Calculated properties

Compound	Symmetry	Case	Functional	Remark	Result
O at an interstitial site near the interface between (001)-oriented silicon and its SiO₂ overlayer in model 2	-	8.2 Å into the Si from interface 2, bonded to 2 Si at charge 0	TASK	one site in one model; shallow levels aren't counted	stable defect charge state q from VBM to CBM of Si 0.00 e
atomic P surface species on the Si-terminated (110) face of Mo₅Si₃	-	-	rev-vdW-DF2	-	shortest P–Si bond length between adsorbate and surface 2.32 Å; shortest P–Mo bond length between adsorbate and surface 2.42 Å
V_O defect in the vicinity of the interface between Al₂O₃ and the As-terminated (001) surface of In₀.₅Ga₀.₅As	-	located 2.8 Å into the amorphous Al₂O₃ film from interface 1, the upper As-terminated (001) In₀.₅Ga₀.₅As surface	r²SCAN	one site in one model; shallow levels aren't counted	stable charge from the valence band maximum to the conduction band minimum of In₀.₅Ga₀.₅As 0.00 e
tungsten (110) surface, bare before adsorption, with 14.2 × 10¹⁴ S atoms/cm² adsorbed	-	reaction 1/2 S2(g) → S(surface), 0.85 nm² supercell	rev-vdW-DF2//r2SCAN+rVV10	r2SCAN+rVV10 missed its lab check; a rebuilt layer, which a real surface needn't reach	average reaction energy from zero to this coverage -2.54 eV; mean differential reaction energy over the coverage step from 10.6 per nm² to this coverage -0.60 eV
MgO	Fm-3m	B on Mg's site next to a vacancy of O, charge 0, spin 1/2, about Cs symmetry, nucleus: O with 5 Mg at 1.96 to 2.05 Å, 2.81 Å from the atom with the most spin, mean of 2 alike	HSE06	-	p-orbital spin population in the atom's PAW sphere 0.020 electrons
Pd_4/β-Si₃N₄(101̄0) with surface NH₂ and NH densities of 4.5 and 4.5 nm⁻², respectively	-	most stable structure located, not reacted with the substrate	PBEsol	the same calculation in r2SCAN+rVV10 missed its lab check	ΔE per atom relative to bulk metal 1.78 eV; per-atom atomization energy of the supported cluster, to free atoms and the bare surface 2.67 eV; E_frag (2 + 2 atoms, fragments adsorbed) 1.71 eV
wurtzite AlN	P63mc	Na on Al's site, net spin 2 μB at charge +2 and 3 μB at charge +1	r²SCAN	the spin is unsure; may be a broken-symmetry spin state; one charge would lose its carrier to a band; such barriers missed their lab check, and real ones can be far lower	ΔEb for hole capture, q = +1 (classical, from potential energy curves along the configuration coordinate) 0.49 eV; Marcus barrier height for hole trapping at the defect with charge +1 0.50 eV
α-cristobalite SiO₂(101) slab with single (Q3) silanols at a coverage of 4.9 nm⁻²	-	Zr atom (bonded to 4 O, and to O of the surface) of intact adsorbed Zr(OEt)4, coverage 0.61 × 10¹⁴ cm⁻²	PBEsol ΔSCF on r2SCAN+rVV10 geometries	its lab check passed, but had no case like this; its calibration, in a metal, may not carry over; less sure for a transition metal in a compound	Zr 3d5/2 binding energy (referenced to the vacuum level of the adsorbate-free surface, calibrated to one measured line) 186.65 eV
HfO₂(1̄11) (monoclinic, hydroxylated, terminal OH 2.3/nm², bridging OH 2.3/nm²)	-	band of the symmetric C-H stretch of CH2 bonded to two C (mixed with the symmetric C-H stretch of CH3 bonded to C; one mode per cell) at the reacting site after the step O-H* + Si(nPr)Cl3 → O-Si(nPr)Cl2* + HCl, 1.3 nm² surface cell	rev-vdW-DF2	such values missed their lab check in r2SCAN+rVV10; the product may have lower forms	harm. freq. 2934 cm^-1
alpha-aluminum oxide	-	beryllium atom occupying an aluminum lattice site, charge +2, spin 3/2, about C3 symmetry, nucleus: Be with 3 O at 1.58 Å, part of the defect, 2.84 Å from the atom with the most spin	DD-PBE0 on HSE06 geometries	-	isotropic hyperfine coupling constant for ⁹Be 0.25 MHz; ⁹Be dipolar HFC constant A_dip (A∥ = A_iso + 2A_dip) -0.20 MHz; quadrupole interaction constant eQV_zz/h for ⁹Be 2.19 MHz; local spin population from Voronoi analysis -0.005 electrons
decomposition of surface-bound POF₃ to surface-bound PF₂O and fluorine adatom on Pt(111)	-	-	rev-vdW-DF2	this method missed its lab check; the saddle is mainly another motion than the bond's breaking	forward barrier Ea,fwd, referenced to the adsorbed reactant 0.69 eV; ETS relative to the gas-phase reactant 0.39 eV
clean TiN(100) slab	-	surface Ti atom (bonded to 5 N, and to O of the adsorbate; 0.1 Å above the adsorbate-free surface's top heavy atom) beside intact adsorbed SOCl2, coverage 0.86 × 10¹⁴ cm⁻²	PBEsol ΔSCF on r2SCAN+rVV10 geometries	its lab check passed, but had no case like this; partly dissociated, with a bond stretched by over 18%; its calibration, in a metal, may not carry over; at best metastable, as a reacted form is lower	Ti 2p3/2 BE (vs. EF, one-point calibration to experiment) 455.12 eV
Hf2Si	I4/mcm	randomly placed Hf vacancies, 6.2 per 100 lattice sites, or 9% of the Hf sites	LDA on PBEsol geometries	not fully relaxed	density of states at the Fermi level 0.68 states/(eV atom)
amorphous mixed oxide of indium, gallium and zinc in the atomic proportions 3:1:1	-	Ga atom (bonded to 4 O; to 5 O without the defect; 2.44 Å from the defect) at an O vacancy (charge 0; the missing O was bonded to 1 In and 2 Ga; nearest metals In at 1.5 Å, Ga at 1.6 Å, Ga at 2.4 Å, Zn at 2.7 Å and In at 3.4 Å)	r²SCAN	such values missed their lab check; a learned potential made the glass	⁷¹Ga quadrupolar coupling constant C_Q -10.3 MHz; quadrupolar asymmetry parameter ηQ 0.41
Mo(CH₂CHCH₂)₄_ads → Mo(CH₂CHCH₂)₃_ads + CH₂CHCH₂_ads on the Mo(110) slab (areal density of preadsorbed CH₂CHCH₂ = 2.9 nm⁻²)	-	supercell area of 1.75 nm²	optB88-vdW//rev-vdW-DF2	the same calculation in rev-vdW-DF2 missed its lab check on clean surfaces' barriers; the layer rearranges into a higher form than its reference, and a lower one may exist; the search may have missed a lower arrangement of the layer; no saddle, and the path may rise further	Ea along the proposed path (from the adsorbed reactant) 0.35 eV
hafnium silicate	I4₁/amd, no. 141	nitrogen-phosphorus pair (N(O)–P(Si)), charge -1, spin 1/2, about C1 symmetry, nucleus: O with 1 Si at 1.61 Å and 2 Hf at 2.18 to 2.19 Å, 2.19 Å from the atom with the most spin, the lower in isotropic coupling's size of 2 such	r2SCAN on HSE06 geometries	this charge is never the stable one	local spin population from Voronoi analysis 0.036 electrons
the gas-phase protolysis GeCl3I + HI → GeCl2I2 + HCl	-	-	transition-state theory with Eckart tunneling on CCSD(T)//ωB97X-D3(BJ)	the same calculation in ωB97M-V missed its lab check on rates; its basis overbinds saddles with such heavy atoms, so the barrier is probably too low	decadic logarithm of the reaction rate constant in cm³ per molecule per second at 100 °C in the high-pressure limit -33.6; decadic logarithm of the reaction rate constant in cm³ per molecule per second at 200 °C in the high-pressure limit -29.3; decadic logarithm of the reaction rate constant in cm³ per molecule per second at 300 °C in the high-pressure limit -26.4; decadic logarithm of the reaction rate constant in cm³ per molecule per second at 400 °C in the high-pressure limit -24.4
zinc-blende gallium arsenide	-	zinc-vacancy pair (Zn(Ga)–Vac(As)), charge -1, spin 1/2, about Cs symmetry, nucleus: As with 4 Ga at 2.45 to 2.49 Å, 2.49 Å from the atom with the most spin	HSE06	this charge is never the stable one; the isotropic part lacks core polarization; in a test radical the isotropic part was over 25% off the all-electron value	smallest-magnitude principal value of the ⁷⁵As hyperfine tensor 105 MHz; ⁷⁵As A-tensor principal value (second largest in magnitude) 109 MHz; arsenic-75 hyperfine tensor eigenvalue with the largest absolute value 154 MHz
H interstitial in amorphous In-Si-O (In:Si = 14:1)	-	in charge state +1, bonded as H–O(In)3 with O–In distances 2.17, 2.17, 2.19 Å, next O 1.53 Å from H	r²SCAN	a learned potential made the glass; this method's wavenumbers just missed their lab check	O-H stretching vibration wavenumber without anharmonic correction 2800 cm^-1; O–H bond distance 1.012 Å; Bader charge of H 0.65 e
orthorhombic antipolar Hf₀.₅Zr₀.₅O₂ (space group No. 61, Pbca) containing calcium on 6.25% of its cation sites and charge-balancing oxygen vacancies on 3.12% of its O sites	-	εxx = εyy = -2% referred to the polar phase's (111) plane, this phase's own lowest-energy orientation, one SQS realization, Hf₁₅Zr₁₅Ca₂O₆₂	r2SCAN+rVV10	-	effective coordination number of Ca 6.1; mean bond distance of Ca to its bonded neighbours 2.321 Å; effective coordination number of Hf 6.6; mean bond distance of Hf to its bonded neighbours 2.112 Å; effective coordination number of Zr 6.6; mean bond distance of Zr to its bonded neighbours 2.130 Å
bixbyite indium(III) oxide	-	molybdenum-fluorine pair (Mo(In)–Fᵢ), charge 0, spin 1, on the In site with 6 O at a mean 2.19 Å, about C1 symmetry, nucleus: In with 6 O at 2.13 to 2.23 Å, 3.4 Å from the atom with the most spin	r2SCAN on HSE06 geometries	-	quadrupolar coupling constant CQ of ¹¹⁵In 110 MHz; local spin population from Voronoi analysis 0.009 electrons
HfO₂ (polar orthorhombic Pca2₁) doped with Gd on 12.5% of the cation sublattice and charge-balanced by vacancies on 3.12% of O sites	-	Hf₂₈Gd₄O₆₂ SQS (one configuration), (111) film strained biaxially by -2%, collective polarization reversal, anions crossing the cation planes, Pbcm-mediated	PBEsol	the same calculation in r2SCAN+rVV10 missed its lab check; real films switch at far lower fields	intrinsic coercive field for forward switching, from the steepest slope of the energy path 20.5 MV/cm; intrinsic coercive field for backward switching, from the steepest slope of the energy path 28.1 MV/cm
F-43m GaP host with oxygen incorporated at 3.12% of the phosphorus lattice positions (7.7×10²⁰ cm⁻³)	-	regularly spaced neutral dopants, constrained to the pristine r2SCAN cell, no SO coupling	TASK on r2SCAN geometries	not checked against measurements; one dopant per cell can't show mixed charge states	number of itinerant carriers in the host bands per dopant 0.00
HZO	Cmmm, no. 65	gold interstitial, μi = μi(pure element) for every species	HSE06	a lower state may be missing; an unsure finite-size correction; not checked against measurements	defect formation energy ΔHD,q (q = +5, EF = EV) -2.90 eV